First-principles data

Task: estimate the r²SCAN result for Ti2MoC (space group C2/m).
Answer: softest optical mode frequency at q = 0 (negative if unstable) 124.8 cm⁻¹

Task: estimate the PBEsol result for In2Si2S3O3 (space group P1) (+2% uniaxial strain along [001], other dimensions held).
Answer: softest optical mode frequency at q = 0 (negative if unstable) 58.01 cm⁻¹

Q: What does LDA give for CdGeP2 chalcopyrite?
A: The softest optical mode frequency at q = 0 (negative if unstable) is 62.12 cm⁻¹.

Q: What does PBEsol give for Al2InNAs2 (space group Imm2)?
A: The softest optical mode frequency at q = 0 (negative if unstable) is 92.72 cm⁻¹.

Task: estimate the PBEsol result for ZnHf2N (space group P6_3/mmc) (at 1.5 GPa).
Answer: softest optical mode frequency at q = 0 (negative if unstable) 48.47 cm⁻¹

Task: estimate the r²SCAN result for InB3N4 (space group P-43m) (at 12 GPa).
Answer: softest optical mode frequency at q = 0 (negative if unstable) 281.2 cm⁻¹, lattice thermal conductivity at room temperature, averaged over x, y and z 19.93 W m-1 K-1 and mean phonon thermal conductivity κ_ph at room temperature, excluding phonon-isotope scattering 20.12 W m-1 K-1

Task: estimate the PBEsol result for K2SiH6 (space group Fm-3m).
Answer: softest optical mode frequency at q = 0 (negative if unstable) 131.6 cm⁻¹

Q: What does r²SCAN give for AuAg2RbS2 (space group C2/m) (+1.6% biaxial strain in the (010) plane)?
A: The softest optical mode frequency at q = 0 (negative if unstable) is 43.26 cm⁻¹, the average ε_∞ is 4.756 and the polarization-averaged long-wavelength refractive index is 2.181.

Task: estimate the PBEsol result for AlNiCo2 (space group P4/mmm) (at 6 GPa).
Answer: softest optical mode frequency at q = 0 (negative if unstable) 199.2 cm⁻¹

Q: What does HSEsol give for MoWTaTi (space group Pmmm)?
A: The softest optical mode frequency at q = 0 (negative if unstable) is 128.4 cm⁻¹.

Q: What does LDA give for WO2 (space group R3m)?
A: The softest optical mode frequency at q = 0 (negative if unstable) is 505.6 cm⁻¹.

Q: What does PBEsol give for ZnHgTe2 (space group I-42d)?
A: The softest optical mode frequency at q = 0 (negative if unstable) is 27.93 cm⁻¹.

Task: estimate the PBEsol result for Al2ZnTi (space group I4/mmm).
Answer: softest optical mode frequency at q = 0 (negative if unstable) 111.6 cm⁻¹, ρ_ph(300 K) in the ab plane 19.34 μΩ-cm, ρ_ph(300 K) along c 18.55 μΩ-cm, EPC constant λ 0.356 and electronic MFP λ_e (T = 300 K) 5.477 nm

Task: estimate the r²SCAN result for IrCoLuGe2 (space group I-4m2) (-0.75% biaxial strain in the (001) plane).
Answer: softest optical mode frequency at q = 0 (negative if unstable) 93.82 cm⁻¹

Task: estimate the r²SCAN result for PbCa4Te5 (space group I4/mmm).
Answer: softest optical mode frequency at q = 0 (negative if unstable) 29.16 cm⁻¹, average ε_∞ 8.348 and polarization-averaged long-wavelength refractive index 2.889

Task: estimate the r²SCAN result for CdGa4Bi4Te (space group R3m) (+3% biaxial strain in the (11-20) plane).
Answer: softest optical mode frequency at q = 0 (negative if unstable) 22.79 cm⁻¹

Task: estimate the MACE-MPA-0 (machine-learned potential) result for InPbCsCl6 (space group P312) (-0.8% uniaxial strain along [11-20]).
Answer: softest optical mode frequency at q = 0 (negative if unstable) 27.70 cm⁻¹

Q: What does PBEsol give for Al3In3Sb2As4 (space group P3m1) (at 1 GPa)?
A: The softest optical mode frequency at q = 0 (negative if unstable) is 28.22 cm⁻¹.

Task: estimate the optPBE-vdW result for HfSSe (space group C2/m).
Answer: softest optical mode frequency at q = 0 (negative if unstable) 51.12 cm⁻¹

Task: estimate the HSE06 result for C16 Zr2Ni (space group I4/mcm) (+1.5% uniaxial strain along [110]).
Answer: softest optical mode frequency at q = 0 (negative if unstable) 122.9 cm⁻¹

Task: estimate the HSEsol result for VCo3Zn2 (space group P4/mmm).
Answer: softest optical mode frequency at q = 0 (negative if unstable) 139.0 cm⁻¹

Task: estimate the PET-MAD-S 1.6 (machine-learned potential) result for AlInPAs (space group Pmm2) (+1.5% uniaxial strain along [001], other dimensions held).
Answer: softest optical mode frequency at q = 0 (negative if unstable) 51.60 cm⁻¹

Q: What does r²SCAN give for LiAgGa2Se4 (space group I-4)?
A: The softest optical mode frequency at q = 0 (negative if unstable) is 45.67 cm⁻¹, the average ε_∞ is 6.343 and the polarization-averaged long-wavelength refractive index is 2.519.

Task: estimate the PET-OMat-S (machine-learned potential) result for Nb2InC MAX phase (space group P63/mmc).
Answer: softest optical mode frequency at q = 0 (negative if unstable) 65.26 cm⁻¹